First-principles data

clean NiAl(110) surface, reaction MoCl5 → MoCl4* + Cl* at a full inhibitor layer of butanethiol (bound by BuSH → C4H9S* + ½ H2; 6.5 per nm²), A = 0.92 nm² per cell | r2SCAN+rVV10 (remark: a surface atom is drawn up, over an unknown barrier; an unconfirmed saddle; the inhibitors move aside, over an unknown barrier) | Bader net atomic charge of the reacting Al at the saddle point 1.69 e | Bader net atomic charge of the reacting Mo at the saddle point 1.46 e | Bader net atomic charge of the reacting Cl at the saddle point -0.82 e
amorphous Al2O3 with 7.2 OH per nm², reaction MoCl5 → MoCl4* + Cl* at a full inhibitor layer of phenylphosphonic acid (bound by PhPO3H2 + OH* → PC6H6O3* + H2O; 3.6 per nm²), less one molecule per cell,, 1.11 nm² cell | r2SCAN+rVV10 (remark: an unconfirmed saddle; one patch of a glass that a learned potential made; the reference layer relaxed to a lower form; the slab has a lower form) | Bader net atomic charge of the reacting Al at the saddle point 2.57 e | Bader net atomic charge of the reacting O at the saddle point -1.29 e | Bader net atomic charge of the reacting Mo at the saddle point 2.21 e | Bader net atomic charge of the reacting Cl at the saddle point -0.62 e
bare W(110), reaction Al(iBu)3 → Al(iBu)2* + iBu* (Al(iBu)3 = triisobutylaluminium) at a full inhibitor layer of aniline (bound by aniline → C6H6N* + ½ H2; 2.7 per nm²), 1.48 nm² cell | r2SCAN+rVV10 (remark: an unconfirmed saddle) | Bader net atomic charge of the reacting Al at the saddle point 1.79 e | Bader net atomic charge of the reacting C at the saddle point -0.41 e